Relaxed structures from a DFT study of interstitial O at the As core of the 90° Shockley partial in GaAs (F-43m)

They can include metastable forms and reference structures, such as a clean host or a free molecule. Learned potentials proposed many of the starting structures, and made any amorphous part.

The defect in the dipole's cell (As288Ga288O), relaxed in r2SCAN:
577
Lattice="19.6274 -19.6999 0.0151 21.968 19.6999 -0.0305 0 0 16.0337" pbc="T T T"
As 20.435 -16.825 0.014
Ga 22.726 -15.996 0.013
As 15.681 -13.53 0.011
As 22.625 -13.539 0.01
Ga 18.003 -12.709 0.013
As 10.981 -10.248 0.019
As 17.969 -10.249 0.01
As 24.878 -10.238 0.003
Ga 20.289 -9.435 0.009
As 20.322 -6.976 0.009
As 27.201 -6.993 0.004
Ga 22.638 -6.154 0.007
Ga 29.505 -6.206 0.025
Ga 8.596 -6.11 0.016
Ga 15.704 -6.138 0.003
As 36.233 -3.797 0.001
As 8.504 -3.655 0.018
As 15.831 -3.682 -0.002
As 22.755 -3.694 0.006
As 29.563 -3.748 0.02
Ga 3.815 -2.865 0.019
Ga 18.19 -2.868 0.004
Ga 25.07 -2.864 0
As 18.531 -0.424 0.003
Ga 1.116 0.417 0.031
As 35.448 2.826 0.004
As 21.14 2.871 -0.003
As 14.36 2.998 -0.007
Ga 16.642 3.747 0.002
Ga 23.468 3.71 -0.008
Ga 37.76 3.713 -0.009
As 30.598 6.114 0.018
As 16.713 6.182 0.009
As 23.581 6.165 -0.004
Ga 19.006 6.986 0.002
Ga 25.909 6.981 -0.004
Ga 32.938 6.963 -0.005
As 12.134 9.404 -0.008
As 19.027 9.432 0.009
As 25.946 9.442 -0.005
Ga 14.431 10.194 0.031
Ga 21.323 10.262 -0.003
Ga 28.269 10.275 0
As 21.285 12.717 -0.003
As 28.245 12.735 -0.01
Ga 16.691 13.46 -0.001
Ga 23.587 13.543 -0.009
As 23.479 15.998 -0.014
Ga 18.854 16.799 -0.011
As 3.454 -0.415 0.084
Ga 7.908 0.397 0.06
Ga 30.582 3.628 0.061
As 14.409 12.633 0.075
Ga 31.873 -3.018 0.221
Ga 13.889 0.616 0.272
As 32.439 -0.63 0.738
Ga 11.644 0.607 1.305
As 34.727 -0.613 1.766
Ga 12.181 -6.044 1.943
As 12.242 -3.563 1.853
As 28.76 -0.47 1.931
Ga 24.311 0.431 1.94
As 10.97 2.929 1.898
Ga 8.704 7.006 1.948
As 16.988 -16.814 2.013
Ga 19.292 -15.983 2.018
As 19.173 -13.531 2.014
As 26.046 -13.508 1.992
Ga 14.473 -12.741 2.016
Ga 21.478 -12.715 2.012
As 14.467 -10.258 2.009
As 21.441 -10.26 2.009
As 28.306 -10.262 1.993
Ga 30.615 -9.515 2.005
Ga 9.818 -9.377 2.025
Ga 16.803 -9.431 2.016
Ga 23.742 -9.434 2.01
As 30.606 -7.087 2.013
As 16.841 -6.963 2.021
As 23.768 -6.982 2.008
As 9.83 -6.888 2.015
Ga 19.177 -6.152 2.015
Ga 26.071 -6.176 2.004
As 5.027 -3.668 2.031
As 19.304 -3.691 2.021
As 26.161 -3.718 2
Ga 35.111 -3.033 2.017
Ga 21.639 -2.857 2.008
Ga 28.462 -2.929 2.012
Ga 14.686 -2.807 1.982
As 21.963 -0.409 1.99
Ga 17.501 0.411 2.036
Ga 39.277 0.433 1.976
As 4.238 2.871 2.003
As 17.718 2.868 2.008
As 24.631 2.877 1.985
Ga 34.152 3.575 2.002
Ga 20.02 3.697 2.007
Ga 27.001 3.68 1.99
Ga 6.493 3.751 1.964
Ga 13.213 3.816 1.972
As 27.085 6.15 1.993
As 34.101 6.077 1.991
As 13.271 6.235 2.005
As 20.13 6.151 2.007
Ga 15.576 6.979 2.014
Ga 22.437 6.987 2.004
Ga 29.426 6.978 2.016
As 15.584 9.414 2.031
As 22.474 9.445 2.005
As 29.459 9.456 2.001
Ga 17.873 10.236 2.013
Ga 24.789 10.273 2.002
As 17.835 12.684 2.014
As 24.763 12.733 1.999
Ga 20.119 13.522 2.002
Ga 27.081 13.572 2.003
As 20.008 15.976 1.992
Ga 22.288 16.817 1.986
As 21.961 19.274 1.99
Ga 32.891 -6.313 2.118
Ga 7.347 -2.79 2.067
As 15.212 -0.398 2.063
Ga 4.651 0.424 2.071
As 31.696 2.779 2.106
As 32.862 -3.882 2.238
As 7.033 -0.337 2.207
Ga 31 0.405 2.411
As 11.756 -0.36 3.636
Ga 11.193 -2.748 3.915
As 38.088 -0.429 3.921
Ga 27.644 0.418 3.898
Ga 35.714 0.412 3.904
Ga 9.859 3.798 3.927
As 9.847 6.23 3.945
As 20.439 -16.823 4.023
Ga 22.732 -15.995 4.025
As 15.68 -13.537 4.015
As 22.619 -13.545 4.017
Ga 18.003 -12.715 4.015
Ga 24.91 -12.724 4.011
As 17.974 -10.256 4.015
As 24.864 -10.278 4.011
As 10.984 -10.246 4.022
Ga 27.159 -9.482 4.001
Ga 13.308 -9.377 4.004
Ga 20.293 -9.439 4.013
As 20.33 -6.982 4.013
As 27.155 -7.048 4.008
As 13.326 -6.89 3.984
Ga 29.463 -6.34 4.013
Ga 22.642 -6.152 4.01
Ga 15.683 -6.105 4.023
Ga 8.675 -5.997 4.029
As 29.453 -3.925 3.999
As 36.241 -3.771 4.038
As 22.763 -3.696 4.007
As 15.78 -3.639 4.033
As 8.701 -3.49 4.034
Ga 3.785 -2.875 4.023
Ga 25.076 -2.871 4.003
Ga 18.161 -2.847 4.022
As 3.442 -0.421 4.022
As 25.346 -0.416 3.975
Ga 1.124 0.422 4.002
Ga 14.054 0.395 4.05
Ga 20.871 0.421 4.03
As 28.149 2.845 4.01
As 14.286 2.869 3.96
As 21.156 2.872 4.007
As 35.425 2.86 3.988
As 7.575 2.997 3.993
Ga 16.581 3.681 4.005
Ga 23.487 3.704 3.998
Ga 37.76 3.704 3.976
As 16.683 6.136 4.016
As 23.598 6.166 4.002
As 30.585 6.153 4.038
Ga 12.137 7.013 4.007
Ga 18.982 6.958 4.009
Ga 25.929 6.991 4.001
Ga 32.943 6.964 3.999
As 12.129 9.441 4.014
As 19.013 9.411 4.012
As 25.972 9.461 4.002
Ga 14.439 10.188 4.043
Ga 21.31 10.25 4.009
Ga 28.302 10.306 4.009
As 21.273 12.706 4.006
As 28.308 12.79 4.001
Ga 16.691 13.478 4.026
Ga 23.574 13.533 4
As 23.456 15.988 3.993
Ga 18.856 16.818 3.988
As 18.524 -0.405 4.081
Ga 30.554 3.689 4.062
As 14.424 12.618 4.083
Ga 31.663 -3.052 4.222
Ga 8.072 0.608 4.293
As 31.123 -0.651 4.684
Ga 10.309 0.598 5.33
As 28.854 -0.614 5.755
As 34.755 -0.483 5.932
Ga 39.246 0.423 5.944
As 10.941 2.922 5.909
As 16.955 -16.821 6.02
Ga 19.27 -15.995 6.024
As 19.161 -13.54 6.024
As 26.044 -13.505 6.028
Ga 14.52 -12.682 6.017
Ga 21.47 -12.723 6.023
As 21.432 -10.267 6.021
As 28.308 -10.262 6.005
As 14.492 -10.219 6.005
Ga 30.608 -9.488 6.034
Ga 9.819 -9.388 6.03
Ga 16.823 -9.415 6.017
Ga 23.733 -9.444 6.013
As 30.599 -7.056 6.043
As 16.859 -6.958 6.012
As 23.756 -6.993 6.016
As 9.83 -6.898 6.03
Ga 26.06 -6.202 6.014
Ga 19.192 -6.148 6.016
Ga 12.177 -6.049 6.01
As 26.132 -3.754 6.015
As 5 -3.697 6.018
As 19.32 -3.694 6.012
As 12.23 -3.562 6.008
Ga 28.431 -3.019 5.984
Ga 21.656 -2.862 6.014
Ga 35.081 -2.943 6.019
Ga 7.307 -2.809 6.017
As 21.994 -0.416 6.023
Ga 24.315 0.439 6.006
As 4.234 2.877 6.017
As 17.697 2.864 6.015
As 24.625 2.884 6.009
As 31.899 2.946 6.019
Ga 13.232 3.71 5.973
Ga 20.014 3.687 6.007
Ga 26.982 3.7 5.996
Ga 34.244 3.735 6.01
Ga 6.499 3.754 6.022
As 20.125 6.146 6.012
As 13.257 6.16 5.995
As 27.082 6.161 6.011
As 34.168 6.188 6.004
Ga 8.709 6.998 5.966
Ga 15.555 6.955 6.021
Ga 22.436 6.976 6.006
Ga 29.426 6.975 6.048
As 15.575 9.398 6.044
As 22.471 9.435 6.009
As 29.459 9.453 6.022
Ga 17.87 10.216 6.016
Ga 24.786 10.258 6.006
As 17.841 12.663 6.016
As 24.752 12.717 6.002
Ga 20.117 13.53 6.008
Ga 27.068 13.549 5.999
As 20.005 15.989 5.999
Ga 22.288 16.828 5.996
As 21.972 19.287 5.974
Ga 32.896 -6.3 6.095
Ga 14.641 -2.779 6.06
As 6.75 -0.4 6.097
Ga 4.47 0.414 6.059
Ga 17.323 0.419 6.075
As 32.869 -3.859 6.156
As 14.931 -0.33 6.201
Ga 32.549 0.59 6.175
As 10.199 -0.387 7.639
Ga 10.815 -2.773 7.915
As 25.524 -0.421 7.945
Ga 27.928 0.419 7.911
Ga 35.888 0.404 7.892
Ga 9.873 3.768 7.928
As 20.43 -16.824 8.03
Ga 22.723 -15.996 8.03
As 15.678 -13.529 8.027
As 22.624 -13.539 8.027
Ga 18.001 -12.709 8.031
Ga 24.906 -12.681 8.02
As 10.982 -10.25 8.038
As 17.97 -10.249 8.027
As 24.878 -10.237 8.02
Ga 13.316 -9.412 8.016
Ga 20.291 -9.434 8.026
Ga 27.182 -9.442 8.009
As 20.326 -6.975 8.026
As 27.198 -6.993 8.021
As 13.356 -6.94 7.992
Ga 22.643 -6.152 8.023
Ga 29.499 -6.206 8.041
Ga 8.597 -6.113 8.035
Ga 15.705 -6.137 8.019
As 36.225 -3.798 8.01
As 8.504 -3.657 8.036
As 15.833 -3.682 8.014
As 22.768 -3.691 8.021
As 29.553 -3.744 8.041
Ga 3.811 -2.864 8.034
Ga 18.192 -2.867 8.02
Ga 25.087 -2.86 8.015
As 18.535 -0.423 8.019
As 38.197 -0.429 7.973
Ga 1.106 0.417 8.044
Ga 20.855 0.422 8.002
O 32.19 0.535 7.978
As 35.421 2.838 8.012
As 7.63 2.878 8.002
As 21.145 2.871 8.014
As 28.198 2.855 7.974
As 14.36 2.999 8.01
Ga 16.642 3.749 8.019
Ga 23.475 3.708 8.01
Ga 37.742 3.711 8.005
As 30.61 6.081 8.037
As 9.841 6.203 7.965
As 16.712 6.184 8.025
As 23.585 6.163 8.015
Ga 12.139 6.976 7.996
Ga 19.005 6.989 8.017
Ga 25.915 6.976 8.017
Ga 32.938 6.959 8.016
As 12.132 9.408 8.008
As 19.025 9.435 8.023
As 25.949 9.438 8.015
Ga 14.428 10.201 8.047
Ga 21.321 10.265 8.013
Ga 28.275 10.264 8.025
As 21.282 12.72 8.012
As 28.247 12.728 8.012
Ga 16.689 13.46 8.012
Ga 23.584 13.545 8.007
As 23.474 16 8
Ga 18.844 16.807 8.003
As 3.447 -0.414 8.098
Ga 7.909 0.397 8.077
Ga 30.614 3.573 8.065
As 14.403 12.644 8.091
Ga 31.882 -3.107 8.236
Ga 13.887 0.617 8.289
As 32.457 -0.783 9.101
Ga 11.644 0.607 9.322
As 34.823 -0.634 9.847
As 12.242 -3.566 9.87
Ga 24.328 0.426 9.947
As 10.97 2.929 9.915
As 16.976 -16.815 10.028
Ga 19.283 -15.985 10.034
As 19.17 -13.533 10.031
As 26.046 -13.507 10.008
Ga 14.469 -12.746 10.034
Ga 21.476 -12.716 10.029
As 14.466 -10.263 10.027
As 21.44 -10.261 10.027
As 28.306 -10.26 10.01
Ga 30.615 -9.513 10.023
Ga 9.818 -9.386 10.045
Ga 16.801 -9.433 10.033
Ga 23.741 -9.435 10.027
As 30.602 -7.083 10.032
As 16.841 -6.964 10.038
As 23.768 -6.983 10.026
As 9.83 -6.894 10.034
Ga 19.178 -6.152 10.031
Ga 26.072 -6.177 10.024
Ga 12.18 -6.047 9.961
As 5.025 -3.668 10.046
As 19.306 -3.692 10.036
As 26.165 -3.72 10.021
Ga 21.643 -2.858 10.02
Ga 28.465 -2.93 10.048
Ga 14.685 -2.808 9.998
As 28.807 -0.481 9.99
As 21.972 -0.41 10.002
Ga 17.5 0.41 10.049
Ga 39.265 0.432 9.992
As 4.238 2.872 10.019
As 17.717 2.867 10.022
As 24.643 2.872 10.002
Ga 34.143 3.557 10.033
Ga 20.02 3.698 10.021
Ga 27.019 3.667 10.01
Ga 6.492 3.752 9.98
Ga 13.212 3.817 9.988
As 27.094 6.137 10.013
As 34.099 6.065 10.011
As 13.271 6.236 10.021
As 20.129 6.153 10.021
Ga 29.445 6.939 10.041
Ga 8.704 7.007 9.965
Ga 15.575 6.98 10.029
Ga 22.436 6.987 10.019
As 15.582 9.417 10.046
As 22.473 9.446 10.019
As 29.466 9.429 10.025
Ga 17.871 10.237 10.028
Ga 24.788 10.273 10.017
As 17.833 12.685 10.029
As 24.762 12.734 10.014
Ga 20.117 13.525 10.017
Ga 27.08 13.572 10.018
As 20.003 15.979 10.005
Ga 22.283 16.819 10.001
As 21.953 19.274 10.004
Ga 32.891 -6.322 10.146
Ga 35.144 -3.058 10.057
Ga 7.346 -2.79 10.083
As 15.211 -0.399 10.078
Ga 4.649 0.424 10.085
As 31.708 2.726 10.143
As 7.031 -0.337 10.222
As 32.872 -3.883 10.297
Ga 31.012 0.377 10.683
As 11.756 -0.361 11.652
Ga 11.193 -2.749 11.931
Ga 27.631 0.403 11.926
Ga 35.742 0.412 11.946
Ga 9.858 3.798 11.943
As 20.437 -16.824 12.037
Ga 22.73 -15.996 12.04
As 15.678 -13.541 12.033
As 22.618 -13.546 12.034
Ga 18.001 -12.717 12.033
Ga 24.91 -12.725 12.027
As 10.982 -10.26 12.042
As 17.972 -10.258 12.032
As 24.864 -10.279 12.028
Ga 27.159 -9.484 12.019
Ga 13.305 -9.385 12.022
Ga 20.291 -9.441 12.031
As 20.327 -6.984 12.03
As 27.155 -7.05 12.029
As 13.324 -6.897 12.001
Ga 29.463 -6.341 12.038
Ga 22.638 -6.156 12.027
Ga 15.681 -6.108 12.039
Ga 8.674 -5.998 12.044
As 29.448 -3.925 12.034
As 22.756 -3.7 12.023
As 15.778 -3.642 12.048
As 8.7 -3.491 12.049
Ga 3.784 -2.874 12.037
Ga 25.068 -2.878 12.02
Ga 18.16 -2.849 12.036
As 3.442 -0.42 12.036
As 25.334 -0.424 11.994
As 38.108 -0.43 11.961
Ga 1.124 0.421 12.015
Ga 20.868 0.421 12.038
As 28.152 2.826 12.042
As 14.286 2.868 11.976
As 21.156 2.871 12.02
As 35.425 2.853 12.017
As 7.574 2.997 12.009
Ga 16.58 3.681 12.02
Ga 23.487 3.704 12.009
Ga 37.757 3.702 11.999
As 16.682 6.136 12.031
As 9.846 6.23 11.962
As 23.597 6.165 12.015
Ga 32.942 6.946 12.02
Ga 12.137 7.012 12.023
Ga 18.981 6.959 12.024
Ga 25.928 6.989 12.013
As 12.129 9.439 12.031
As 19.012 9.411 12.027
As 25.971 9.459 12.015
Ga 21.308 10.25 12.023
Ga 28.303 10.302 12.02
As 21.272 12.706 12.02
As 28.308 12.787 12.014
Ga 23.573 13.534 12.015
As 23.455 15.988 12.007
Ga 18.866 16.816 12.014
As 36.259 -3.788 12.079
As 18.521 -0.406 12.093
Ga 14.054 0.394 12.066
Ga 30.58 3.61 12.124
As 30.598 6.097 12.079
Ga 14.44 10.183 12.061
As 14.429 12.613 12.107
Ga 16.699 13.466 12.05
Ga 31.655 -3.061 12.299
Ga 8.071 0.608 12.308
As 31.099 -0.671 12.929
Ga 10.309 0.598 13.346
As 28.782 -0.634 13.818
As 10.941 2.921 13.925
As 16.963 -16.824 14.038
Ga 19.275 -15.995 14.041
As 19.162 -13.54 14.041
As 26.044 -13.506 14.045
Ga 14.51 -12.698 14.036
Ga 21.47 -12.725 14.04
As 21.43 -10.269 14.038
As 28.308 -10.264 14.023
As 14.486 -10.231 14.023
Ga 9.818 -9.39 14.044
Ga 16.817 -9.422 14.034
Ga 23.731 -9.449 14.031
As 16.854 -6.963 14.029
As 23.749 -7 14.034
As 9.829 -6.899 14.045
Ga 19.187 -6.152 14.033
Ga 26.052 -6.213 14.034
Ga 12.176 -6.05 14.025
As 26.108 -3.768 14.036
As 4.999 -3.696 14.032
As 19.314 -3.697 14.028
As 12.229 -3.563 14.024
Ga 28.402 -3.043 14.021
Ga 21.647 -2.865 14.029
Ga 35.085 -2.947 14.049
Ga 7.307 -2.809 14.032
As 34.77 -0.485 13.963
As 21.976 -0.418 14.035
Ga 24.288 0.441 14.014
Ga 39.272 0.422 13.965
As 4.233 2.876 14.032
As 17.696 2.863 14.03
As 24.616 2.884 14.023
Ga 13.232 3.709 13.99
Ga 20.013 3.686 14.021
Ga 26.972 3.701 14.013
Ga 6.498 3.753 14.038
As 20.123 6.145 14.027
As 13.258 6.158 14.011
As 27.076 6.162 14.025
As 34.157 6.157 14.026
Ga 8.709 6.997 13.983
Ga 15.556 6.951 14.038
Ga 22.434 6.976 14.019
As 22.469 9.435 14.024
As 29.457 9.454 14.033
Ga 17.872 10.212 14.036
Ga 24.784 10.259 14.019
As 17.847 12.656 14.041
As 24.752 12.718 14.016
Ga 20.122 13.525 14.027
Ga 27.066 13.552 14.011
As 20.016 15.983 14.02
Ga 22.296 16.825 14.016
As 21.989 19.286 13.995
Ga 30.609 -9.491 14.052
As 30.604 -7.061 14.063
Ga 32.901 -6.306 14.119
Ga 14.641 -2.78 14.075
As 6.75 -0.4 14.113
Ga 4.47 0.413 14.074
Ga 17.324 0.418 14.09
Ga 34.244 3.695 14.053
Ga 29.42 6.976 14.053
As 15.577 9.393 14.061
As 32.878 -3.872 14.207
As 14.931 -0.331 14.216
As 31.915 2.833 14.157
Ga 32.555 0.46 14.52
As 10.199 -0.386 15.656
Ga 10.816 -2.772 15.931
Ga 27.848 0.425 15.921
Ga 35.928 0.387 15.915
Ga 9.873 3.767 15.945
Ga 24.907 -12.681 16.037
Ga 13.315 -9.412 16.032
Ga 27.183 -9.441 16.027
As 13.355 -6.94 16.008
As 25.472 -0.419 15.96
As 38.227 -0.436 15.991
Ga 20.849 0.422 16.021
As 7.629 2.878 16.019
As 28.176 2.861 15.994
As 9.841 6.201 15.982
Ga 12.139 6.973 16.013
